Computed values

Mo(NH)Cl₃(ads) on β-Mo₂N(001) (Mo/N-term.) by rev-vdW-DF2 (remark: this method missed its lab check; the program warned about an electronic state) => formation energy (against Mo(s), HCl(g), NH3(g) and H2(g)) -5.48 eV